Simulation summary

| Formula | Functional | Minimum interfacial distance [Å] | Dipole-induced potential shift at the interface [eV] |
|---|---|---|---|
| Fm-3m PtIn2(111)/I4/mmm Ba2ZnN2(101) interface, coincidence cell 2 | r2SCAN+rVV10 | 2.12 | 3.29 |